| compound | case | method | remark | transition level above valence band of 4H-SiC (0/-1) [eV] |
|---|---|---|---|---|
| interstitial O near the interface of SiO2 on 4H-SiC(11-20) | 0.8 Å into the amorphous SiO2 from interface 1, bonded to 2 Si at charge +1, bonded to 2 Si at charge -2 | TASK | one site in one model; one charge is only metastable; its rebonding leaves an atom further out short of a bond; the defect moves or rebonds away from this site; its depth differs with its charge; the same calculation in HSE06 missed its lab check | -0.16 |